{"compound": "amorphous In-Ga-Zn oxide (In:Ga:Zn = 2:3:1)", "system": "Ga atom (bonded to 5 O; 2.84 Å from the defect) at interstitial H (charge -1; as H on metal; nearest metals Ga at 1.5 Å, Ga at 2.4 Å, Ga at 2.8 Å, Ga at 3.1 Å and Ga at 3.3 Å)", "method": "LAK on r2SCAN geometries", "remark": "such values missed their lab check; a learned potential made the glass; usually not the lowest form at this charge; includes a lasting rearrangement of the glass", "⁷¹Ga quadrupolar coupling constant C_Q [MHz]": -23.0}
{"compound": "Ga₂O₃ in the amorphous phase", "system": "Ga atom (bonded to 4 O; 3.40 Å from the defect) at interstitial H (charge -1; as a hydroxyl; nearest metals Ga at 2.4 Å, Ga at 2.5 Å, Ga at 2.8 Å, Ga at 3.0 Å and Ga at 3.0 Å)", "method": "r2SCAN meta-GGA", "remark": "such values missed their lab check; a learned potential made the glass; metals trap two of the electrons; includes a lasting rearrangement of the glass", "⁷¹Ga quadrupolar coupling constant C_Q [MHz]": -20.2, "electric field gradient asymmetry parameter": 0.63}
{"compound": "a-Ga-Zn-O (cation ratio Ga:Zn = 5:1)", "system": "Ga atom (bonded to 4 O; 3.26 Å from the defect) at interstitial H (charge +1; as a hydroxyl; nearest metals Ga at 2.3 Å, Ga at 2.3 Å, Ga at 2.5 Å, Ga at 3.3 Å and Ga at 3.3 Å)", "method": "HSE06 on r2SCAN geometries", "remark": "such values missed their lab check; a learned potential made the glass", "⁷¹Ga quadrupolar coupling constant C_Q [MHz]": -17.0}
{"compound": "a-In-Ga-O (cation ratio In:Ga = 1:5)", "system": "Ga atom (bonded to 5 O at 1.85 to 2.04 Å), defect-free, quenched sample 3", "method": "HSE06 on r2SCAN geometries", "remark": "such values missed their lab check; a learned potential made the glass", "⁷¹Ga quadrupolar coupling constant C_Q [MHz]": 12.5}
{"compound": "amorphous InGaZnO4 (cooled at 3 K/ps)", "system": "Ga atom (bonded to 4 O at 1.84 to 1.87 Å), defect-free, quenched sample 6", "method": "HSE06 on r2SCAN geometries", "remark": "such values missed their lab check; a learned potential made the glass", "⁷¹Ga quadrupolar coupling constant C_Q [MHz]": 11.4}
{"compound": "a-Ga-Zn-O (cation ratio Ga:Zn = 2:1)", "system": "Ga atom (bonded to 4 O; 3.99 Å from the defect) at interstitial H (charge -1; as a hydroxyl; nearest metals Zn at 2.3 Å, Ga at 2.4 Å, Ga at 2.5 Å, Zn at 2.6 Å and Ga at 3.3 Å)", "method": "r2SCAN meta-GGA", "remark": "such values missed their lab check; a learned potential made the glass; it may ionize in a larger cell; metals trap two of the electrons", "⁷¹Ga quadrupolar coupling constant C_Q [MHz]": -11.0, "electric field gradient asymmetry parameter": 0.64}
{"compound": "In-Ga-Zn oxide (amorphous, 1:4:1 metal atomic ratio)", "system": "Ga atom (bonded to 4 O; 2.73 Å from the defect) at interstitial H (charge +1; as a hydroxyl; nearest metals Ga at 2.3 Å, Ga at 2.4 Å, Ga at 2.7 Å, Ga at 3.0 Å and Ga at 3.0 Å)", "method": "r2SCAN meta-GGA", "remark": "such values missed their lab check; a learned potential made the glass", "⁷¹Ga quadrupolar coupling constant C_Q [MHz]": 21.6, "electric field gradient asymmetry parameter": 0.49}
{"compound": "a-Ga-Zn-O (cation ratio Ga:Zn = 1:1)", "system": "Ga atom (bonded to 4 O; 3.44 Å from the defect) at an O vacancy (charge 0; the missing O was bonded to 2 Ga and 1 Zn; nearest metals Zn at 1.4 Å, Ga at 1.7 Å, Ga at 3.0 Å, Ga at 3.1 Å and Ga at 3.4 Å)", "method": "r2SCAN meta-GGA", "remark": "such values missed their lab check; a learned potential made the glass", "⁷¹Ga quadrupolar coupling constant C_Q [MHz]": 13.4, "electric field gradient asymmetry parameter": 0.55}
{"compound": "a-In-Ga-O (cation ratio In:Ga = 1:2)", "system": "Ga atom (bonded to 4 O; to 5 O without the defect; 2.22 Å from the defect) at an O vacancy (charge +2; the missing O was bonded to 2 In and 1 Ga; nearest metals Ga at 2.2 Å, In at 2.5 Å, Ga at 2.5 Å, In at 2.9 Å and In at 3.5 Å)", "method": "r2SCAN meta-GGA", "remark": "such values missed their lab check; a learned potential made the glass", "⁷¹Ga quadrupolar coupling constant C_Q [MHz]": 20.4, "electric field gradient asymmetry parameter": 0.80}
{"compound": "a-Ga-Zn-O (cation ratio Ga:Zn = 1:2)", "system": "Ga atom (bonded to 4 O; 3.57 Å from the defect) at an O vacancy with one H 4.0 Å away (charge -1; as H on metal; the missing O was bonded to 1 Ga and 2 Zn; the metals nearest to the vacant site are Zn at 1.4 Å, Zn at 1.7 Å, Ga at 2.1 Å, Ga at 3.1 Å and Zn at 3.2 Å)", "method": "HSE06 on r2SCAN geometries", "remark": "such values missed their lab check; a learned potential made the glass; metals trap two of the electrons, and in HSE06 such forms are almost never as stable as charge +1", "⁷¹Ga quadrupolar coupling constant C_Q [MHz]": 11.2}
{"compound": "In-Ga-Zn oxide (amorphous, 1:3:2 metal atomic ratio)", "system": "Ga atom (neighbours O at 1.86, 1.89 and 1.94 Å; H at 1.57 Å; nearest metal Ga at 2.78 Å; 1.57 Å from the defect) at an O vacancy holding one H (charge +1; as H on metal; the missing O was bonded to 2 Ga and 1 Zn; nearest metals Ga at 1.8 Å, Zn at 2.0 Å, Ga at 2.8 Å, Zn at 3.3 Å and Ga at 3.5 Å)", "method": "LAK on r2SCAN geometries", "remark": "such values missed their lab check; a learned potential made the glass; includes a lasting rearrangement of the glass; the sign means little, as η is near 1", "⁷¹Ga quadrupolar coupling constant C_Q [MHz]": -22.5, "electric field gradient asymmetry parameter": 0.91}
{"compound": "a-In-Ga-O (cation ratio In:Ga = 3:1)", "system": "Ga atom (bonded to 4 O at 1.83 to 1.93 Å), defect-free, quenched sample 7", "method": "HSE06 on r2SCAN geometries", "remark": "such values missed their lab check; a learned potential made the glass; the sign means little, as η is near 1", "⁷¹Ga quadrupolar coupling constant C_Q [MHz]": -17.9}
{"compound": "a-In-Ga-O (cation ratio In:Ga = 1:1)", "system": "Ga atom (with a share of the trapped electrons; neighbours O at 1.90, 1.90, 1.93 and 1.95 Å; nearest metal In at 2.96 Å; 1.85 Å from the defect) at an O vacancy (charge 0; the missing O was bonded to 3 In and 1 Ga; nearest metals In at 1.7 Å, Ga at 1.8 Å, In at 2.2 Å, In at 2.6 Å and Ga at 3.0 Å)", "method": "r2SCAN meta-GGA", "remark": "such values missed their lab check; a learned potential made the glass", "⁷¹Ga quadrupolar coupling constant C_Q [MHz]": -9.3, "electric field gradient asymmetry parameter": 0.63}
{"compound": "In-Ga-Zn oxide (amorphous, 1:2:1 metal atomic ratio)", "system": "Ga atom (bonded to 4 O; to 5 O without the defect; 2.33 Å from the defect) at an O vacancy (charge 0; the missing O was bonded to 1 In and 3 Ga; nearest metals Ga at 1.4 Å, In at 2.0 Å, Ga at 2.3 Å, Ga at 2.6 Å and Ga at 3.5 Å)", "method": "LAK on r2SCAN geometries", "remark": "such values missed their lab check; a learned potential made the glass", "⁷¹Ga quadrupolar coupling constant C_Q [MHz]": -7.6}